First-principles data

HSE06 predicts that the F–H complex (F_i–H_i) in indium gallium zinc oxide [P2/m] (Ga and Zn ordered in rows, charge +1, spin 1/2, about C1 symmetry, nucleus: Ga with 4 O at 1.81 to 1.86 Å, 2.6 Å from the atom with the most spin) (remark: a lower, rearranged state exists; the isotropic part lacks core polarization) has a gallium-69 hyperfine parameter along the principal axis of weakest coupling of -46.9 MHz, an intermediate-magnitude principal value of the ⁶⁹Ga hyperfine tensor of -48.1 MHz and a ⁶⁹Ga principal hyperfine coupling constant (largest in magnitude) of -50.0 MHz.